| Crystal | Symmetry | Case | Functional | Remark | Electron effective mass m* [m₀] |
|---|---|---|---|---|---|
| sodium silver chloride (NaAgCl2) | #129 | 2 + 2 superlattice | PBEsol | - | 0.35 |
| Ga3AlP2SbAs | Pm | 2 + 2 superlattice | r²SCAN | - | 0.15 |
| sodium lithium telluride (NaLiTe) | #129 | - | LDA | doubtful | 0.20 |
| CsRbSn2Br6 | P4/mmm | 2 + 2 superlattice | PBE | - | 0.14 |
| B4AsPSb2 | #160 | 2 + 2 superlattice | revPBE | - | 0.33 |
| NaCl-type BaSe | - | - | LDA | - | 0.39 |
| Mg3SbAs | #13 | 2 + 2 superlattice | PBEsol | - | 0.22 |
| sodium tantalum niobium oxide (Na2TaNbO6) | #146 | - | r²SCAN | - | 0.75 |